Calculated properties

Task: estimate the HSE result for Mo substituting for Si in tetragonal hafnium(IV) silicate (I4₁/amd).
Answer: emission bandwidth at 300 K for hole capture by a center of charge 0 0.74 eV